Simulation summary

La-Ir-Zn compound La₂Ir₂Zn (space group Immm) by PET-OMat-S (machine-learned potential) -> VRH shear modulus G 23.27 GPa, E_VRH 64.80 GPa, Poisson's ratio ν_H in the Hill approximation 0.393, longitudinal wave velocity of the polycrystalline aggregate 3.482 km s⁻¹, polycrystalline shear wave velocity 1.464 km s⁻¹, Θ_D (elastic) 175.2 K
Ga₃AsBi₂ (space group P3m1) by PBEsol (remark: without LO-TO splitting) -> highest phonon wavenumber at q = 0 (without LO–TO splitting) 233 1/cm
SO₃ (sulphur trioxide) (space group P2₁/c), shear strain of +4.5% between the [001] and [010] directions by rVV10 (remark: without LO-TO splitting) -> highest phonon wavenumber at q = 0 (without LO–TO splitting) 1430 1/cm
Ga2SeI4 (space group I4/mmm) by PBEsol (remark: without LO-TO splitting) -> highest phonon wavenumber at q = 0 (without LO–TO splitting) 155 1/cm
Rh₄SiP (space group R3̄m) by HSE06 (remark: without LO-TO splitting) -> highest phonon wavenumber at q = 0 (without LO–TO splitting) 387 1/cm
magnetite (ferroferric oxide) (space group Fd3̄m) by AM05 (remark: doubtful: the run may have ended in a false, metastable or unconverged electronic or spin state) -> magnetic moment 1.8 μ_B/atom [experiment: saturation moment per atom 0.6 μB (spinel, from saturation magnetisation)]
KAg2PO4 (space group I-42m) by CAM-B3LYP+SOC -> atomic volume 15 Å³ per atom
Nb-Pt-Pd compound Nb₂PtPd (space group P4/mmm) by PBEsol (remark: doubtful) -> average Fermi velocity 5.170 10⁵ m/s
Nb-Ti-Mo compound Nb₄Ti₂Mo₃ (space group P3̄m1) by optB86b-vdW -> calculated bandgap energy 0.0 eV
ZnGa2SiAs4 (space group I-42m), -2% biaxial strain in the (100) plane by HSE06 -> calculated bandgap energy 1.6 eV
fergusonite LaNbO4 (space group C2/c), +2.4% biaxial strain in the (001) plane by PBEsol -> ε_s 25 [experiment: unstrained LaNbO4 (C2/c): static permittivity 19.3 (ceramic, microwave frequency)]
Hf-Zn-Cu-Al compound HfZnCuAl (space group F4̄3m) by MACE-MPA-0 (machine-learned potential) -> formation energy per atom -0.2 eV/atom